Simulation summary

r2SCAN meta-GGA predicts that an O atom (bonded to 1 In, 1 Ga and 1 Zn; to 1 In, 2 Ga and 1 Zn without the defect; 2.78 Å from the defect) at an O vacancy holding one H (charge -1; as H on metal; the missing O was bonded to 3 In and 1 Ga; nearest metals In at 2.1 Å, In at 2.3 Å, Ga at 2.4 Å, In at 2.6 Å and Ga at 3.7 Å) in InGaZnO$_{4}$ in the amorphous state (remark: such values missed their lab check; a learned potential made the glass; metals trap two of the electrons, and in HSE06 such forms are almost never as stable as charge +1) has a quadrupole coupling C_Q of ¹⁷O of 4.35 MHz and a field-gradient asymmetry η of 0.71.